DFT results

the study of doping limits (r2SCAN+rVV10, against HSE06's band edges) run on luzonite-type In0.25Ga0.75As finished: E_C − E_F at the n-type doping limit = -0.58 eV, Fermi-level limit for hole doping, measured upward from the top of the valence band = -0.70 eV, doping limit (lesser of n-type and p-type) = -0.70 eV
the study of doping limits (r2SCAN, against HSE06's band edges) run on Cd4ZnSe5 (space group R3m) finished: E_C − E_F at the n-type doping limit = -0.71 eV, Fermi-level limit for hole doping, measured upward from the top of the valence band = -0.21 eV
the study of doping limits (r2SCAN, against HSE06's band edges) run on BeGeP2 (space group I-42d) finished: E_C − E_F at the n-type doping limit = -0.20 eV, Fermi-level limit for hole doping, measured upward from the top of the valence band = -0.16 eV, doping limit (lesser of n-type and p-type) = -0.20 eV
the study of doping limits (r2SCAN, against HSE06's band edges) run on ordered AgCd0.5Zn1.5GaS4 (space group P1, triclinic) finished: E_C − E_F at the n-type doping limit = 0.727 eV, Fermi-level limit for hole doping, measured upward from the top of the valence band = 0.68 eV
the study of doping limits (r2SCAN, against HSE06's band edges) run on BaAs3 (space group C2/m) finished: E_C − E_F at the n-type doping limit = -0.31 eV, Fermi-level limit for hole doping, measured upward from the top of the valence band = -0.36 eV
the study of doping limits (r2SCAN, against HSE06's band edges) run on AgMg2InS4 (space group Cm, monoclinic) finished: E_C − E_F at the n-type doping limit = 0.243 eV, Fermi-level limit for hole doping, measured upward from the top of the valence band = 0.44 eV
the study of doping limits (r2SCAN+rVV10, against HSE06's band edges) run on LiScSeS (space group P3m1, trigonal) finished: E_C − E_F at the n-type doping limit = 0.032 eV, Fermi-level limit for hole doping, measured upward from the top of the valence band = 0.28 eV
the study of doping limits (r2SCAN, against HSE06's band edges) run on Ga4SnSb2Te (space group I-42m, tetragonal) finished: E_C − E_F at the n-type doping limit = 0.364 eV, Fermi-level limit for hole doping, measured upward from the top of the valence band = 0.10 eV
the study of doping limits (r2SCAN, against HSE06's band edges) run on zinc-blende InP (space group F-43m) finished: E_C − E_F at the n-type doping limit = -0.95 eV, Fermi-level limit for hole doping, measured upward from the top of the valence band = -0.42 eV, doping limit (lesser of n-type and p-type) = -0.95 eV
the study of doping limits (r2SCAN, against HSE06's band edges) run on ZnAl4As4Se (space group R3m) finished: E_C − E_F at the n-type doping limit = 0.59 eV, Fermi-level limit for hole doping, measured upward from the top of the valence band = 0.36 eV
the study of doping limits (r2SCAN+rVV10, against HSE06's band edges) run on Zn4Se3S (space group R3m) finished: E_C − E_F at the n-type doping limit = 0.022 eV, Fermi-level limit for hole doping, measured upward from the top of the valence band = -0.54 eV
the study of doping limits (r2SCAN, against HSE06's band edges) run on K2(NO2)(NO3) (space group P1, triclinic) finished: E_C − E_F at the n-type doping limit = 0.24 eV
the study of doping limits (r2SCAN+rVV10, against HSE06's band edges) run on luzonite Ga0.75Al0.25As finished: E_C − E_F at the n-type doping limit = -0.12 eV, Fermi-level limit for hole doping, measured upward from the top of the valence band = -0.61 eV, doping limit (lesser of n-type and p-type) = -0.61 eV
the study of doping limits (r2SCAN, against HSE06's band edges) run on Mg2Te3O8 (space group C2/c) finished: E_C − E_F at the n-type doping limit = 1.28 eV, Fermi-level limit for hole doping, measured upward from the top of the valence band = 1.06 eV
the study of doping limits (r2SCAN, against HSE06's band edges) run on Cd3BeSe4 (space group I-42m, tetragonal) finished: E_C − E_F at the n-type doping limit = -0.49 eV, Fermi-level limit for hole doping, measured upward from the top of the valence band = -0.21 eV, larger of the n-type and p-type doping limits = -0.21 eV
the study of doping limits (r2SCAN+rVV10, against HSE06's band edges) run on Ag2CdSiTe4 (space group I-42m, tetragonal) finished: E_C − E_F at the n-type doping limit = 0.66 eV, Fermi-level limit for hole doping, measured upward from the top of the valence band = 0.09 eV
the study of doping limits (r2SCAN+rVV10, against HSE06's band edges) run on 2H-InSe (space group P6_3/mmc, hexagonal) finished: E_C − E_F at the n-type doping limit = -0.81 eV, Fermi-level limit for hole doping, measured upward from the top of the valence band = -0.32 eV
the study of doping limits (r2SCAN+rVV10, against HSE06's band edges) run on HgCd2SeS2 (space group Cmc2_1, orthorhombic) finished: E_C − E_F at the n-type doping limit = -0.51 eV, Fermi-level limit for hole doping, measured upward from the top of the valence band = 0.09 eV
the study of doping limits (r2SCAN, against HSE06's band edges) run on CdIn2SeS3 (space group Imm2, orthorhombic) finished: E_C − E_F at the n-type doping limit = -0.472 eV, Fermi-level limit for hole doping, measured upward from the top of the valence band = 1.12 eV
the study of doping limits (r2SCAN, against HSE06's band edges) run on Bi4B6O15 (space group C2/c, monoclinic) finished: E_C − E_F at the n-type doping limit = 1.48 eV
the study of doping limits (r2SCAN, against HSE06's band edges) run on scheelite-type SrCrO4 finished: E_C − E_F at the n-type doping limit = -0.64 eV, Fermi-level limit for hole doping, measured upward from the top of the valence band = 1.74 eV, doping limit (lesser of n-type and p-type) = -0.64 eV
the study of doping limits (r2SCAN, against HSE06's band edges) run on CdGeN2 (space group Pna2_1, orthorhombic) finished: E_C − E_F at the n-type doping limit = -1.14 eV, Fermi-level limit for hole doping, measured upward from the top of the valence band = 1.43 eV, doping limit (lesser of n-type and p-type) = -1.14 eV
the study of doping limits (r2SCAN+rVV10, against HSE06's band edges) run on Mg3Se2S (space group Cc, monoclinic) finished: E_C − E_F at the n-type doping limit = -0.66 eV, Fermi-level limit for hole doping, measured upward from the top of the valence band = 0.40 eV
the study of doping limits (r2SCAN+rVV10, against HSE06's band edges) run on Ge2Sb2Se5 (space group P-3m1) finished: E_C − E_F at the n-type doping limit = 0.53 eV, Fermi-level limit for hole doping, measured upward from the top of the valence band = 0.03 eV
the study of doping limits (r2SCAN, against HSE06's band edges) run on TiAs2O7 (space group C2/c, monoclinic) finished: E_C − E_F at the n-type doping limit = 0.34 eV
the study of doping limits (r2SCAN, against HSE06's band edges) run on BeGa2SiN4 (space group I-4, tetragonal) finished: E_C − E_F at the n-type doping limit = 0.91 eV, Fermi-level limit for hole doping, measured upward from the top of the valence band = 1.92 eV
the study of doping limits (r2SCAN+rVV10, against HSE06's band edges) run on ordered Mg0.125Cd0.875Te (space group F-43m, cubic) finished: E_C − E_F at the n-type doping limit = -0.169 eV, Fermi-level limit for hole doping, measured upward from the top of the valence band = -0.04 eV
the study of doping limits (r2SCAN+rVV10, against HSE06's band edges) run on Ba5Sb4 (space group Cmce, orthorhombic) finished: E_C − E_F at the n-type doping limit = -0.23 eV, Fermi-level limit for hole doping, measured upward from the top of the valence band = -0.59 eV
the study of doping limits (r2SCAN, against HSE06's band edges) run on RbAgHfTe3 (space group P2_1/m, monoclinic) finished: E_C − E_F at the n-type doping limit = -0.067 eV, Fermi-level limit for hole doping, measured upward from the top of the valence band = -0.62 eV
the study of doping limits (r2SCAN+rVV10, against HSE06's band edges) run on ordered Cd0.25Zn0.75S (space group P-43m, cubic) finished: E_C − E_F at the n-type doping limit = 0.02 eV, Fermi-level limit for hole doping, measured upward from the top of the valence band = -0.21 eV, doping limit (lesser of n-type and p-type) = -0.21 eV
the study of doping limits (r2SCAN, against HSE06's band edges) run on Ca2Ge3O8 (space group C2/m, monoclinic) finished: E_C − E_F at the n-type doping limit = 0.25 eV, Fermi-level limit for hole doping, measured upward from the top of the valence band = 1.05 eV
the study of doping limits (r2SCAN, against HSE06's band edges) run on LiGaSe2 (space group Pna2_1, orthorhombic) finished: E_C − E_F at the n-type doping limit = 0.53 eV, Fermi-level limit for hole doping, measured upward from the top of the valence band = 0.39 eV